Computed values

Task: estimate the DLPNO-CCSD(T)/CBS//B3LYP-D4 plus ωB97M-V/SMD solvation result for Si-Si bond cleavage in SiH₂(SiH₃)-SiH₃ (a cluster model of silicon) by HF₂⁻ in aqueous solution (microsolvated by 3 extra waters, 1 mol/L etchant, associative route) (remark: this method missed its lab check; in ωB97M-V/SMD it lies below a neighboring minimum, so is no barrier from that side).
Answer: third transition-state free energy at 25 °C for silicon–fluorine bond formation with hydrogen transfer, referenced to infinitely separated reactants 116.8 kJ mol⁻¹

Q: What does ωB97X-D3(BJ) give for gaseous ReO2Br⁺ (doublet, cation of: bromodioxorhenium)?
A: The harmonic frequency ω_1 (of 6 modes, lowest first) is 140 cm⁻¹, the harmonic frequency ω_2 (of 6 modes, lowest first) is 172 cm⁻¹, the harmonic frequency ω_3 (of 6 modes, lowest first) is 310 cm⁻¹, the harmonic frequency ω_4 (of 6 modes, lowest first) is 392 cm⁻¹, the harmonic frequency ω_5 (of 6 modes, lowest first) is 1088 cm⁻¹ and the harmonic frequency ω_6 (of 6 modes, lowest first) is 1144 cm⁻¹.

Q: What does scalar-relativistic ωB97M-V give for an isolated pair of neutral Ti and Ga atoms (lowest electronic state found, head-on collision, by centre-of-mass energy) (remark: not checked against measurements)?
A: The distance of closest approach at 1000 eV is 0.525 Å and the distance of closest approach at 3000 eV is 0.3642 Å.

Task: estimate the rev-vdW-DF2 result for Mo substituting for Si at the coincidence interface of tetragonal MoSi2(110) with two sheets of graphene (1 antisite per 0.71 nm² of interface, 4:13 coincidence of surface cells, twist angle 13.9°, in-plane strains of 2.1% and 1.8% in graphene) (remark: not checked against measurements; an idealized interface, with no sites tried inside the graphene; the antisite atom relaxes over 1 Å off that site).
Answer: energy change on moving the solute from a substitutional site in bulk MoSi₂ to the most stable segregation site -3.04 eV

Task: estimate the PW6B95-D3(BJ)//ωB97X-D3(BJ) result for the reactant complex of the gas-phase addition MoO2Cl2 + NH3 → Mo(NH2O)(OH)Cl2 (singlet) (remark: not checked against measurements).
Answer: ΔH_298 with respect to the isolated reactants -63.8 kJ mol⁻¹

Task: estimate the r2SCAN ΔSCF on r2SCAN+rVV10 geometries result for a Hf atom (in C6H18HfN3; bonded to 3 N, and to 2 O of the surface) of the adsorbed product of the step O-H* + Hf(NMe2)4 → O-Hf(NMe2)3* + HNMe2 on amorphous HfO₂ with 6.7 OH groups/nm² (areal coverage of 0.84 per square nanometer) (remark: its lab check passed, but had no case like this; one small patch, and a learned potential made the glass; its calibration, in a metal, may not carry over; the product may have lower forms; less sure for a transition metal in a compound).
Answer: Hf 4f7/2 core ionization energy (relative to the vacuum level of the surface with no adsorbate, calibrated using one experimental peak) 19.99 eV

Task: estimate the HSE06 on r2SCAN+rVV10 geometries result for wurtzite-structure Al₀.₇₅Sc₀.₂₅N with 8.33% of its cation sites occupied by Y ((0001) layer, +2% biaxial strain, one quasi-random Al₃₂Sc₁₂Y₄N₄₈ structure, lowest polarization-inversion path found with no constraint on the path, 48 formula units) (remark: not checked against measurements).
Answer: polarization switching barrier 50.6 meV per formula unit

Q: What does scalar-relativistic MP2 give for an isolated pair of neutral W and Hg atoms (lowest electronic state found, head-on collision, by centre-of-mass energy) (remark: not checked against measurements)?
A: The distance of closest approach at 300 eV is 1.018 Å.

Task: estimate the LAK + Boltzmann transport result for body-centered cubic Mo(110) with one adsorbed Al atom in each surface cell (surface cell area 112 Å²) (remark: the same calculation in r2SCAN missed its lab check).
Answer: 1 - p (0 for a specular surface) 0.375, current-direction-averaged slope of film resistivity versus inverse thickness per surface, thick-film limit 4.09 μΩ cm nm, dρ/d(1/t) per surface in the thick-film limit, J ∥ [001] 5.01 μΩ cm nm, dρ/d(1/t) per surface in the thick-film limit, J ∥ [11̄0] 3.16 μΩ cm nm, non-specular (diffuse) scattering cross section per defect 31.7 Å² and added resistivity × thickness versus the clean surface, scaled to one defect per nm² 3.45 μΩ cm nm

Q: What does rev-vdW-DF2//r2SCAN+rVV10 give for the reaction O-H* + MoO2Cl2 → O-MoO2Cl* + HCl at a full inhibitor layer of trichloro(propyl)silane (bound by Si(nPr)Cl3 + H* → SiC3H7Cl2* + HCl; 2.7 per nm²) on amorphous Al₂O₃ with 7.2 OH/nm² (in-plane cell area 1.11 nm²) (remark: not checked against measurements; from a constrained structure, not a true saddle; one patch of a glass that a learned potential made; the slab has a lower form)?
A: The ΔETS (vs. separated reactants) is 0.50 eV and the reaction barrier from the adsorbed state is 1.12 eV.

Task: estimate the scalar-relativistic LDA result for an isolated neutral Na–La atom pair (lowest-energy electronic solution found, vs. two non-interacting atoms) (remark: not checked against measurements).
Answer: interaction energy at a separation of 0.2 Å 10756.3 eV, interaction energy at a separation of 0.25 Å 6622.6 eV, interaction energy at a separation of 0.3 Å 4393.1 eV, interaction energy at a separation of 0.35 Å 3028.0 eV, interaction energy at a separation of 0.4 Å 2125.4 eV and interaction energy at a separation of 0.45 Å 1530.2 eV

Task: estimate the HSE06 ΔSCF on r2SCAN+rVV10 geometries result for an N atom (in C6H18HfN3; bonded to 2 C and Hf; one of 3 alike) of the adsorbed product of the step Ge-H* + Hf(NMe2)4 → Ge-Hf(NMe2)3* + HNMe2 on Ge(100)-(2×1), with one H on each dimer atom (coverage 0.78 per nm²) (remark: its lab check passed, but had no case like this; the product may have lower forms).
Answer: N 1s core ionization energy (relative to the vacuum level of the surface with no adsorbate, calibrated using one experimental peak) 402.95 eV

Task: estimate the RPBE//rev-vdW-DF2 result for the reaction of Ti(N(CH₃)₂)2Cl₂* with AlCl₃* to form Ti(N(CH₃)₂)2Cl* and AlCl₄* on Al-terminated Al₃Ti(110) (remark: further bonds break past the saddle).
Answer: E_act vs. separately adsorbed reactants 0.80 eV

Task: estimate the HSE06-D3(BJ)//r2SCAN+rVV10 result for the ligand transfer O* + SF4 → O-SF3* + F*, which hands F to a top Si atom (originally bonded to 4 O) on amorphous SiO₂ containing 1.4 free OH per nm² (1.45 nm² slab cell) (remark: not checked against measurements; one patch of a glass that a learned potential made; the site is in a strained three-membered ring; the surface is metastable, as it has a lower form).
Answer: energy barrier from the adsorbed state 0.69 eV, apparent activation barrier relative to the separated reactants 0.24 eV and overall barrier (largest rise from any state to a later one) 0.69 eV

Task: estimate the CCSD(T)//ωB97X-D3(BJ) result for the gas-phase ion-pair formation e⁻ + GeH2(OH) → GeH(OH)⁺ + H⁻ + e⁻ (remark: not checked against measurements).
Answer: thermodynamic threshold (T = 0 K) 10.16 eV

Q: What does HSE06 give for interstitial F (Fᵢ) in InGaZnO₄ (P2/m) (Ga and Zn ordered in rows, charge +2, spin 3/2, about Cs symmetry, nucleus: O with 1 Ga at 1.90 Å and 2 Zn at 1.98 to 2.02 Å, 6.61 Å from the atom with the most spin, mean of 2 alike)?
A: The p-projected spin magnetization within the atom's PAW sphere is 0.303 electrons.